Crystal, System, Theory, Remark, Result
"hydroxylated α-cristobalite SiO2(101) (single silanols, 4.9 OH/nm²)", "reaction O-NbF4* + H2O → O-NbF3(OH)* + HF (co-reactant's ligand exchange; following O-H* + NbF5 → O-NbF4* + HF; the grafted Nb is bonded to one O and one OH of the surface), periodic cell with a 1.63 nm² cross section", r²SCAN+rVV10, not checked against measurements, "adsorption energy E_ads of the reactant (negative = exothermic) -0.97 eV; reaction energy after byproduct desorption, relative to the separated reactants 0.46 eV; overall reaction energy at the most favourable site found (isolated reactants → isolated products) 0.22 eV; energy of the adsorbed products relative to the separated reactants, prior to desorption -0.11 eV; E_des of the gas-phase product 0.57 eV"
"bare Ge(100)-p(2×2), buckled-dimer reconstruction", "reaction SiCl4 → SiCl3* + Cl* (dissociative adsorption), 1.28 nm² slab cell", rev-vdW-DF2//r²SCAN+rVV10, not checked against measurements, "E_ads before reaction (negative = bound) -0.39 eV; E_rxn (product vs. separated reactants) -1.32 eV; reaction energy for the lowest-energy site found, from separated reactants to product -1.49 eV"
bare anatase TiO2(101), "etch step NF3(g) → F (on 1 Ti) + F (on 2 Ti) + NF (on 1 O), which frees NOF, with the surface's Ti-O and Ti-O parted (NF3 breaking its N-F bond), 1.16 nm² cell", RPBE//r²SCAN+rVV10, not checked against measurements, E_ads before reaction (negative = bound) 0.20 eV; product energy with respect to the separated reactants -3.31 eV
(0001) surface of β-Si3N4 covered with NH2 (6.0 nm⁻²) and NH (6.0 nm⁻²), "reaction N-H* + W(NtBu)2(NMe2)2 → N-W(NtBu)(NHtBu)(NMe2)2* (addition across a double bond), periodic cell with a 1.50 nm² cross section", HSE06-D3(BJ)//r²SCAN+rVV10 with a ωB97M-V cluster correction, not checked against measurements, adsorption energy E_ads of the reactant (negative = exothermic) -0.90 eV; energy change on forming the product from the separated reactants -0.07 eV
H-terminated Ge(001)-(2×1) except at the reaction site, "reaction SiHCl3(g) → SiHCl2* + Cl* (dissociative adsorption; SiHCl2 goes to the Ge atom and Cl to the B atom) at the two atoms of one dimer (bare Ge and bare B), 2.56 nm² slab cell", RPBE//r²SCAN+rVV10, not checked against measurements, "E_ads before reaction (negative = bound) 0.34 eV; reaction energy for the lowest-energy site found, from separated reactants to product -0.69 eV"
"Si(100)-(2×1), with one Br on each dimer atom", "etch step (*Si)2SiBr2 + HCl(g) → (*Si)SiBr2Cl + *SiH (HCl breaking the Si-Si back bond; once the site has reacted with 1 Br2), 1.18 nm² cell", r²SCAN+rVV10, not checked against measurements; includes the strain of a crowded layer; one ligand starts as a bridge to another atom, adsorption energy E_ads before reaction (negative = exothermic) -0.22 eV; energy of reaction (infinitely separated reactants to product) 0.26 eV; energy of reaction from isolated reactants to product at the most favorable site sampled -0.67 eV
bare GaAs(110) surface, "reaction NH3 → NH2* + H* (dissociative adsorption), 1.35 nm² slab cell", HSE06-D3(BJ)//r²SCAN+rVV10, not checked against measurements, "E_ads before reaction (negative = bound) -1.35 eV; E_rxn (product vs. separated reactants) 0.27 eV; reaction energy for the lowest-energy site found, from separated reactants to product -0.19 eV"
"chlorinated α-Al2O3(0001) surface: 5.1 terminal Cl per nm², 5.1 bridging OH per nm²", "reaction O-H* + Si2Cl6 → O-Si(SiCl3)Cl2* + HCl (first ligand exchange; SiCl3 = trichlorosilyl), periodic cell with a 1.37 nm² cross section", RPBE//r²SCAN+rVV10, not checked against measurements, "adsorption energy E_ads of the reactant (negative = exothermic) 0.30 eV; reaction energy after byproduct desorption, relative to the separated reactants 3.06 eV; energy of the adsorbed products relative to the separated reactants, prior to desorption 3.56 eV; E_des of the gas-phase product -0.50 eV"